Computed values

Calculations on a free-standing (010) film of 6 cation layers cut from monoclinic (P21/c) HfO2 (with 1 HCl taken up on each face per 26 Å² cell) with r2SCAN+rVV10 (remark: not checked against measurements) yield an average metal–chlorine bond distance for surface Cl bonded to 2 cations of 2.58 angstrom, a Bader partial charge averaged over surface chlorine atoms bridging 2 cations of -0.66 e, an average metal–oxygen bond distance for surface O bonded to 2 cations of 2.01 angstrom, a Bader partial charge averaged over surface oxygen atoms bridging 2 cations of -1.24 e, an average metal–oxygen bond distance for surface O bonded to 3 cations of 2.12 angstrom and a Bader partial charge averaged over surface oxygen atoms bridging 3 cations of -1.31 e.
With r2SCAN+rVV10, we obtain for a polar o-phase (Pca21) ZrO<sub>2</sub> (001) film with 6 layers of metal ions and vacuum on both sides ([001] polar axis, chlorine replacing oxygen 2 for 1, 1 O replaced per 27 Å² on each face, face polarity from the unrelaxed cut) (remark: not checked against measurements; the film left that phase as it relaxed, and what it became depends on the search) an average bond length d<sub>avg</sub> of Cl coordinated to 2 metal atoms at the surface with negative polarization charge of 2.61 angstrom, an average Bader charge of Cl bonded to 2 cations at the negative polar face of -0.64 e, an average bond length d<sub>avg</sub> of O coordinated to 2 metal atoms at the surface with negative polarization charge of 1.91 angstrom, an average Bader charge of O bonded to 2 cations at the negative polar face of -1.14 e, an average bond length d<sub>avg</sub> of O coordinated to 4 metal atoms at the surface with negative polarization charge of 2.19 angstrom and an average Bader charge of O bonded to 4 cations at the negative polar face of -1.36 e.